| formula | system | functional | remark | result |
|---|---|---|---|---|
| amorphous Al2O3 with 7.2 OH per nm² | reaction [C6H4N3]* + Mo(CO)6 → [C6H4N3]Mo(CO)5* + CO at a full inhibitor layer of benzotriazole (bound by benzotriazole + OH* → C6H4N3* + H2O; 3.6 per nm²), less one molecule per cell,, 1.11 nm² cell | ωB97M-V//r2SCAN+rVV10 | not checked against measurements; one patch of a glass that a learned potential made; the slab has a lower form | E(adsorbed products) − E(separated reactants) -0.43 eV; net reaction energy with reactants and products at infinite separation -0.22 eV |
| gas-phase reaction cyclo[C(CH3)CH2CH2CH2CH] → cyclo[C(CH3)CHCH2CHCH] + H2 | - | r2SCAN+rVV10//PBE0-D3(BJ) | not checked against measurements | reaction enthalpy at 298 K 101.6 kJ mol⁻¹ |
| H2 on Si-terminated hexagonal MoSi2(10-11) | - | detailed balance with unit sticking on optB88-vdW//rev-vdW-DF2 | the same calculation in rev-vdW-DF2 missed its lab check on binding energies | desorption rate constant at 200 °C, log10(k/s⁻¹) 11.2; desorption rate constant at 300 °C, log10(k/s⁻¹) 11.1; desorption rate constant at 400 °C, log10(k/s⁻¹) 11.1 |
| amorphous InGaZnO_x (In/Ga/Zn molar ratio 1/3/2) | O atom (bonded to 3 Ga; 2.80 Å from the defect) at an O vacancy (charge 0; the missing O was bonded to 1 In and 3 Ga; nearest metals Ga at 1.4 Å, Ga at 1.5 Å, Ga at 2.4 Å, In at 2.4 Å and Ga at 3.2 Å) | LAK on r2SCAN geometries | such values missed their lab check; a learned potential made the glass | ¹⁷O C_Q 5.28 MHz |